Simulation summary

- AsCaI$_{3}$Th (space group P2$_{1}$/m, #11), (10$\bar{2}$) surface plane: r2SCAN+rVV10 surface formation energy 0.22 J/m^2
- Cs2YbI2Br2 (space group I4/mmm), (001) surface: r2SCAN+rVV10 surface formation energy 0.12 J/m^2
- AuLa$_{2}$Pd (space group P2$_{1}$/m, #11), (001) surface plane: r2SCAN surface formation energy 0.76 J/m^2
- NaNb3O3 (space group Pm-3m), (100) surface: r2SCAN surface formation energy 1.15 J/m^2